Simulation summary

We ran HSE06 on germanium-selenium glass (29 at.% Ge and 71 at.% Se) (remark: a learned potential made the glass) and found that its calculated gap without tail states is 2.37 eV. When Zr18.5Pb11.1Ti7.4O63 glass is calculated with r2SCAN (remark: a learned potential made the glass), the static dielectric constant is 22.7. When boron-carbon glass (29 at.% B and 71 at.% C, density 2.231 g/cm³) is calculated with r²SCAN+rVV10 (remark: a learned potential made the glass), the Young's modulus (Y) is 265 GPa, the mean coordination is 3.39, the bond length averaged over all bonds is 1.536 Å, the per-atom formation energy is 0.484 eV per atom and the mean normal stress (positive in compression) is -2.5 GPa. We ran r2SCAN on Al16.2Sr12Si11.8O60 glass (remark: a learned potential made the glass) and found that its ΔE_form is -3.155 eV per atom. We ran r²SCAN with HSE06's shift on amorphous Si52Al29Y19 oxynitride with 20% N (remark: a learned potential made the glass) and found that its calculated Tauc optical gap is 5.23 eV and its index of refraction at 633 nm is 1.765. We ran r²SCAN+rVV10 on amorphous Ga35Si30W20Zn15 oxide (remark: a learned potential made the glass) and found that its volumetric mass density is 4.342 g/cc, its Young's modulus (Y) is 56.8 GPa, its mean cationic coordination number ⟨CN⟩ is 4.32, its bond length averaged over all bonds is 1.809 Å and its per-atom formation energy is -2.29 eV per atom. We ran r2SCAN on Ta15.7Nb12.9O71.4 glass (remark: a learned potential made the glass) and found that its static dielectric constant is 20.3. When boron-carbon-nitrogen glass (25 at.% B, 65 at.% C and 10 at.% N, density 3.268 g/cm³) is calculated with r²SCAN with HSE06's shift (remark: a learned potential made the glass; this method failed a lab check: refractive index), the index of refraction at 633 nm is 2.963.